DFT (r2SCAN) gives Nd3TlN (211) in Pm-3m a specific surface energy of 1.2 J m-2.
DFT (r2SCAN) gives Ag3SnTe4 (100) in I-42m (remark: perhaps lowered by a distortion) a specific surface energy of 0.3 J m-2.
DFT (r2SCAN) gives alpha-PbO2-type germanium dioxide (001) a specific surface energy of 1.5 J m-2.
DFT (r2SCAN) gives the (210) surface of HgIn2S4 in Fd-3m a specific surface energy of 0.5 J m-2.
DFT (r2SCAN) predicts that Cs12MnIr3F28 (011) in Immm has a specific surface energy of 0.3 J m-2.
DFT (r2SCAN) gives LiPd6Pt (110) in Fm-3m a specific surface energy of 1.8 J m-2.
DFT (r2SCAN) predicts that Ca2Pt4GaGe3 (112) in P-4m2 has a specific surface energy of 0.9 J m-2.
DFT (r2SCAN) predicts that ZrNb2Fe9 (11-26) in R-3m has a specific surface energy of 2.5 J m-2.
DFT (r2SCAN) predicts that the (114) surface of Ce3Ag4Sn4 in Immm has a specific surface energy of 0.9 J m-2.
r2SCAN+rVV10 gives YAu3(NO2)4(NO3)16 (010) in P-1 (remark: may be polar) a specific surface energy of 0.3 J m-2.
r2SCAN+rVV10 gives Sc2RuZn3 (10-11) in R-3m a specific surface energy of 1.8 J m-2.
r2SCAN+rVV10 gives a (111)-oriented surface of AlCl3 (aluminum chloride) in C2/m a specific surface energy of 0.2 J m-2.
DFT (r2SCAN) predicts that Ta3MnFe8 (02-21) in R3m has a specific surface energy of 2.9 J m-2.
DFT (r2SCAN) gives Lu8Y7ScO24 (11-20) in P-3m1 a specific surface energy of 1.3 J m-2.
r2SCAN+D4 gives Sb8Te3 (01-15) in R-3m a specific surface energy of 0.4 J m-2.
DFT (r2SCAN) predicts that Mg3MoO6 (21-34) in R-3 has a specific surface energy of 1.2 J m-2.
r2SCAN+rVV10 gives I3Br (01-1) in P-1 a specific surface energy of 0.1 J m-2.
DFT (PBEsol) gives CaNi4B (10-10) in P6/mmm (no spin) a specific surface energy of 2.0 J m-2.
r2SCAN+rVV10 gives the (010) surface of Na3InS3 in C2/c a specific surface energy of 0.4 J m-2.
DFT (r2SCAN) predicts that MoNiP (210) in Pnma (no spin) has a specific surface energy of 1.6 J m-2.
DFT (r2SCAN) gives Gd2Ni3Si (10-10) in P63/mmc a specific surface energy of 1.4 J m-2.
DFT (r2SCAN) predicts that the (211) surface of HgZnGe2As4 in I-4 has a specific surface energy of 0.6 J m-2.
DFT (r2SCAN) predicts that Hf5Al2C3 (01-15) in R-3m has a specific surface energy of 2.2 J m-2.
DFT (r2SCAN) gives Pb16Zr12Ti3OsO48 (101) in P1 (remark: perhaps lowered by a distortion) a specific surface energy of 1.0 J m-2.
DFT (r2SCAN) gives ZrFeIr (112) in Imma a specific surface energy of 2.5 J m-2.
DFT (r2SCAN) gives the (210) surface of Nb3Pd in Pm-3n a specific surface energy of 2.5 J m-2.
DFT (r2SCAN) predicts that the (001) surface of Fe2Co5Al in Pbam has a specific surface energy of 2.5 J m-2.
DFT (r2SCAN) predicts that hP12-tungsten diboride (10-13) in P63/mmc has a specific surface energy of 2.5 J m-2.
r2SCAN+rVV10 gives CaSn4Te5 (001) in I4/mmm a specific surface energy of 0.3 J m-2.
DFT (r2SCAN) gives the (11-20) surface of Ga3O3(AsO4) in R3m a specific surface energy of 1.7 J m-2.
DFT (r2SCAN) gives the (011) surface of SrLaZnRuO6 in P21 a specific surface energy of 1.2 J m-2.
DFT (r2SCAN) gives Y2Co3Al9 (310) in Cmcm (no spin) a specific surface energy of 1.7 J m-2.